{"compound": "orthorhombic Ba4FeTa10O30", "space_group": "Imm2, #44", "method": "r²SCAN+U", "conduction-band density-of-states effective mass [m0]": 1.7, "effective density of states in the conduction band at 300 K [cm^-3]": 5.7e+19, "CB1–CB2 separation within the CBM spin channel [eV]": 0.25, "separation between the spin-up and spin-down conduction band minima [eV]": 0.00, "valence-band density-of-states effective mass [m0]": 11, "effective density of states in the valence band at 300 K [cm^-3]": 9.5e+20}
{"compound": "CHO", "space_group": "P-1", "method": "r²SCAN+rVV10", "conduction-band density-of-states effective mass [m0]": 3.6, "effective density of states in the conduction band at 300 K [cm^-3]": 1.7e+20, "energy separation to the next conduction band [eV]": 1.11, "hole effective mass [m0]": 6.0, "valence-band density-of-states effective mass [m0]": 13, "effective density of states in the valence band at 300 K [cm^-3]": 1.2e+21}
{"compound": "C13H12Cl2O5", "space_group": "P21", "method": "r²SCAN+rVV10", "conduction-band density-of-states effective mass [m0]": 4.2, "effective density of states in the conduction band at 300 K [cm^-3]": 2.1e+20, "energy separation to the next conduction band [eV]": 0.26, "hole effective mass [m0]": 18, "valence-band density-of-states effective mass [m0]": 11, "effective density of states in the valence band at 300 K [cm^-3]": 9.7e+20}
{"compound": "TlBa2LaSe4", "space_group": "P2/m", "method": "r²SCAN+rVV10", "conduction-band density-of-states effective mass [m0]": 0.79, "effective density of states in the conduction band at 300 K [cm^-3]": 1.8e+19, "energy separation to the next conduction band [eV]": 1.28, "hole effective mass [m0]": 0.47, "valence-band density-of-states effective mass [m0]": 0.49, "effective density of states in the valence band at 300 K [cm^-3]": 8.7e+18}
{"compound": "C20H14Co", "space_group": "P-1", "method": "r²SCAN+rVV10", "conduction-band density-of-states effective mass [m0]": 6.6, "effective density of states in the conduction band at 300 K [cm^-3]": 4.3e+20, "CB1–CB2 separation within the CBM spin channel [eV]": 0.01, "valence-band density-of-states effective mass [m0]": 18, "effective density of states in the valence band at 300 K [cm^-3]": 1.9e+21, "energy separation to the next valence band of the same spin [eV]": 0.00}
{"compound": "orthorhombic ordered Cs0.5Rb0.5C", "space_group": "Pnma, #62", "method": "r2SCAN", "conduction-band density-of-states effective mass [m0]": 3.0, "effective density of states in the conduction band at 300 K [cm^-3]": 1.3e+20, "energy separation to the next conduction band [eV]": 0.00, "hole effective mass [m0]": 3.7, "valence-band density-of-states effective mass [m0]": 8.4, "effective density of states in the valence band at 300 K [cm^-3]": 6.1e+20}
{"compound": "monoclinic K2PbNpSe4", "space_group": "P2/m, #10", "method": "r²SCAN+rVV10", "conduction-band density-of-states effective mass [m0]": 13, "effective density of states in the conduction band at 300 K [cm^-3]": 1.2e+21, "CB1–CB2 separation within the CBM spin channel [eV]": 0.01, "hole effective mass [m0]": 0.88, "valence-band density-of-states effective mass [m0]": 1.1, "effective density of states in the valence band at 300 K [cm^-3]": 2.9e+19}
{"compound": "monoclinic BaAu2GeTe2S2", "space_group": "C2, #5", "method": "r²SCAN+rVV10", "conduction-band density-of-states effective mass [m0]": 0.87, "effective density of states in the conduction band at 300 K [cm^-3]": 2e+19, "energy separation to the next conduction band [eV]": 1.54, "hole effective mass [m0]": 0.90, "valence-band density-of-states effective mass [m0]": 1.5, "effective density of states in the valence band at 300 K [cm^-3]": 4.7e+19}
{"compound": "NaPbPdO4", "space_group": "C2/c", "method": "r2SCAN", "conduction-band density-of-states effective mass [m0]": 0.83, "effective density of states in the conduction band at 300 K [cm^-3]": 1.9e+19, "CB1–CB2 separation within the CBM spin channel [eV]": 0.23, "hole effective mass [m0]": 4.0, "valence-band density-of-states effective mass [m0]": 5.0, "effective density of states in the valence band at 300 K [cm^-3]": 2.8e+20}
{"compound": "CmSiS3", "space_group": "P21/c", "method": "r2SCAN", "conduction-band density-of-states effective mass [m0]": 12, "effective density of states in the conduction band at 300 K [cm^-3]": 1.1e+21, "CB1–CB2 separation within the CBM spin channel [eV]": 0.00, "separation between the spin-up and spin-down conduction band minima [eV]": 0.41, "hole effective mass [m0]": 1.2, "valence-band density-of-states effective mass [m0]": 0.88}
{"compound": "MoO3", "space_group": "R3c", "method": "r2SCAN", "conduction-band density-of-states effective mass [m0]": 7.3, "effective density of states in the conduction band at 300 K [cm^-3]": 4.9e+20, "energy separation to the next conduction band [eV]": 0.07, "hole effective mass [m0]": 3.2, "valence-band density-of-states effective mass [m0]": 7.8, "effective density of states in the valence band at 300 K [cm^-3]": 5.5e+20}
{"compound": "VWO4", "space_group": "I41md", "method": "r²SCAN+U", "conduction-band density-of-states effective mass [m0]": 3.9, "effective density of states in the conduction band at 300 K [cm^-3]": 1.9e+20, "CB1–CB2 separation within the CBM spin channel [eV]": 0.42, "separation between the spin-up and spin-down conduction band minima [eV]": 0.89, "hole effective mass [m0]": 2.2, "valence-band density-of-states effective mass [m0]": 4.9}
{"compound": "monoclinic LiCeClF4", "space_group": "C2/m, #12", "method": "r2SCAN", "conduction-band density-of-states effective mass [m0]": 37, "effective density of states in the conduction band at 300 K [cm^-3]": 5.7e+21, "energy separation to the next conduction band [eV]": 0.02, "hole effective mass [m0]": 2.2, "valence-band density-of-states effective mass [m0]": 12, "effective density of states in the valence band at 300 K [cm^-3]": 1e+21}
{"compound": "monoclinic CaCrO3", "space_group": "C2/c, #15", "method": "r²SCAN+U", "conduction-band density-of-states effective mass [m0]": 2.0, "effective density of states in the conduction band at 300 K [cm^-3]": 7.3e+19, "CB1–CB2 separation within the CBM spin channel [eV]": 0.16, "hole effective mass [m0]": 2.3, "valence-band density-of-states effective mass [m0]": 2.7, "effective density of states in the valence band at 300 K [cm^-3]": 1.1e+20}
{"compound": "LaHfNbO6", "space_group": "P-31c", "method": "r2SCAN", "conduction-band density-of-states effective mass [m0]": 13, "effective density of states in the conduction band at 300 K [cm^-3]": 1.2e+21, "energy separation to the next conduction band [eV]": 0.00, "hole effective mass [m0]": 2.2, "valence-band density-of-states effective mass [m0]": 4.9, "effective density of states in the valence band at 300 K [cm^-3]": 2.7e+20}
{"compound": "monoclinic KThCl5", "space_group": "C2/c, #15", "method": "r²SCAN+rVV10", "conduction-band density-of-states effective mass [m0]": 18, "effective density of states in the conduction band at 300 K [cm^-3]": 1.9e+21, "energy separation to the next conduction band [eV]": 0.00, "hole effective mass [m0]": 10, "valence-band density-of-states effective mass [m0]": 14, "effective density of states in the valence band at 300 K [cm^-3]": 1.3e+21}